Simulation summary

PET-OMat-S (machine-learned potential) run on Sc2ZrPdCu2Al3 in Amm2 finished: bulk modulus B0 = 104 GPa
SevenNet-0 (machine-learned potential) run on BaPdAsO6 in P312 finished: bulk modulus B0 = 89 GPa
LDA run on Al4PAs2Sb in P-4m2 finished: bulk modulus B0 = 74 GPa
PBEsol run on calcium gold phosphide CaAuP in P63/mmc finished: bulk modulus B0 = 78 GPa
PBEsol run on sodium cadmium antimonide NaCdSb in P63/mmc finished: bulk modulus B0 = 26 GPa
EAM (force field) run on Fe-Pt-Pd compound Fe2PtPd in P4/mmm finished: bulk modulus B0 = 194 GPa
BEEF-vdW run on GeInSbSe in P3m1 finished: bulk modulus B0 = 16 GPa
PBEsol run on BaNi2Ga2 in I4/mmm finished: bulk modulus B0 = 66 GPa